Computed values

| compound | space group | functional | formation enthalpy [eV atom⁻¹] |
|---|---|---|---|
| Co₆NiTa₂Sn₂ | P3m1, no. 156 | BEEF-vdW | 0.04 |
| ReSeTe | P6₃mc, no. 186 | r2SCAN+D3(BJ) | 0.04 |
| Hf₃Zr₂TaN₆ | P3m1, no. 156 | PET-OMAD-S (machine-learned potential) | -1.82 |
| Ru₆Al₅P | Immm, no. 71 | GGA-PBEsol | -0.66 |